{"formula": "amorphous Ga2O3", "case": "O atom (bonded to 3 Ga at 1.85 to 1.90 Å) (the higher in coupling of 2 such), defect-free, quenched sample 1", "xc": "LAK on r2SCAN geometries", "remark": "such values missed their lab check; a learned potential made the glass", "¹⁷O quadrupolar coupling constant C_Q [MHz]": 5.05}
{"formula": "InGaZnO4 (amorphous, low density, 5.24 g/cm³)", "case": "O atom (bonded to 1 In, 1 Ga and 1 Zn; 2.37 Å from the defect) at interstitial H (charge -1; as a hydroxyl; nearest metals Zn at 2.4 Å, Ga at 2.6 Å, In at 2.6 Å, In at 2.7 Å and Ga at 2.9 Å)", "xc": "LAK on r2SCAN geometries", "remark": "such values missed their lab check; a learned potential made the glass; metals trap two of the electrons, and in HSE06 such forms are almost never as stable as charge +1", "¹⁷O quadrupolar coupling constant C_Q [MHz]": 4.47}
{"formula": "amorphous In-Ga oxide (In:Ga = 3:1)", "case": "O atom (bonded to 4 In; 3.55 Å from the defect) at interstitial H (charge +1; as a hydroxyl; nearest metals Ga at 2.4 Å, In at 2.5 Å, Ga at 2.5 Å, In at 2.5 Å and In at 2.6 Å)", "xc": "r2SCAN meta-GGA", "remark": "such values missed their lab check; a learned potential made the glass; the structure isn't a minimum in HSE06", "¹⁷O quadrupolar coupling constant C_Q [MHz]": 1.89, "η (EFG)": 0.64}
{"formula": "amorphous In-Ga-Zn oxide (In:Ga:Zn = 3:1:2)", "case": "O atom (bonded to 2 In and 1 Ga; 3.86 Å from the defect) at interstitial H (charge +1; as a hydroxyl; nearest metals Zn at 2.5 Å, In at 2.5 Å, Zn at 2.7 Å, In at 2.8 Å and Ga at 3.5 Å)", "xc": "HSE06 on r2SCAN geometries", "remark": "such values missed their lab check; a learned potential made the glass; includes a lasting rearrangement of the glass", "¹⁷O quadrupolar coupling constant C_Q [MHz]": 4.87}